Calculated properties

PET-OMAD-S (machine-learned potential) gives a neutral Sb vacancy in Au7AgGa2Sb2 (space group I4/mmm) (24-atom cell, from the pure elements) an E_f of 1.06 eV.

HISS+SOC predicts that a (110) slab of TaNb2W3 (space group P4/mmm) (t_film = 4.5 Å) has a vacuum work function of 4.66 eV.

DFT-PBEsol predicts that FeCo3Ni2 (space group P-1) has an electronic density of states near the Fermi level (within about 0.4 eV) of 1.070 states/eV per atom, a spin polarisation in the vicinity of the Fermi level of -53.48 % and a maximum spin magnetic moment on a single atom of 2.608 μ_B.

SG4 predicts that a (110) slab of half-Heusler TaIrGe (t_film = 10.5 Å) (remark: doubtful: it includes the strain energy of another functional's geometry) has a surface energy per unit area of 2.70 J/m².

DFT-r2SCAN gives molybdenum incorporated on the gallium sublattice (site 2 of 2) in CaGa4O7 (space group C2/c) (1 out of 16) a ΔE_sub of 3.18 eV.

DFT-HSE06 gives the (101) surface of U3Si (space group I4/mcm) (9.7 Å film) a vacuum work function of 3.47 eV.

MACE-MPA-0 (machine-learned potential) predicts that Sr4Cd2BiSb3 (space group Cm) has an E_form of -0.80 eV atom⁻¹.

mBEEF gives a (101) slab of Cu2P (space group P4/nmm) (t_film = 12.2 Å) (remark: doubtful: it includes the strain energy of another functional's geometry) a surface energy per unit area of 0.38 J/m².

DFT-r2SCAN gives Nb substituting for V (8-fold site) in V7Sn (space group I4/mmm) (1 in 28) a lattice parameter along the a axis of 4.324 Å, a lattice parameter c of 12.30 Å, an average distance from the impurity site to the 8 nearest atoms of 2.617 Å and a volumetric strain based on volume per atom of 1.102 %.

LAK predicts that a (111) slab of Rb2PdI6 (space group Fm-3m) (t_film = 19.1 Å) has a computed smallest direct gap of 0.378 eV.

DFT-PBEsol predicts that a (100) slab of SrAuCuSi2 (space group I-4m2) (t_film = 6.4 Å) (remark: doubtful) has an electronic density of states near the Fermi level (within about 0.2 eV) of 0.386 states/eV per atom.

DFT-PBEsol gives Ga7N3SbAs3 (space group R3) (remark: doubtful: the gap is so narrow that the bands may be inverted) an effective mass of electrons of 0.03 m₀.

DFT-HSE06 predicts that a (101) slab of Mg4AlSn (space group P4/mmm) (t_film = 3.9 Å) (remark: doubtful) has a vacuum work function of 3.73 eV.

DFT-r2SCAN gives NiCuTe (space group P4/nmm) an E_form of -0.05 eV atom⁻¹.

HSEsol predicts that a (010) slab of Ag3BrI2 (space group Imm2) (t_film = 13.5 Å) has an E_vac − E_VBM of 6.65 eV.

PET-OMat-S+D3(BJ) (machine-learned potential) predicts that a neutral vacancy on the antimony sublattice (site 1 of 2) in Sb2SnSe5 (space group P1) (32-atom cell, μi = μi(pure element)) has an E_f of 0.92 eV.